Calculated properties

When TaNi₃Al₂ [P4/mmm] is calculated with r²SCAN, the first-neighbor distance r(Ni–Al) is 2.44 Å and the first-neighbor distance r(Ta–Ni) is 2.70 Å.